diffusion of the pair of substitutional S and a vacancy on Si sites along the (011) twin boundary in C54 TiSi2, with a the shortest axis and c the longest by r²SCAN (remark: not checked against measurements) -> ΔE_m ([100]) 1.64 eV, ΔE_m ([01-1]) 1.64 eV, lowest activation energy for migration along the boundary minus that in the bulk 0.74 eV, migration barrier in the easiest direction minus the bulk's, plus the segregation energy 0.13 eV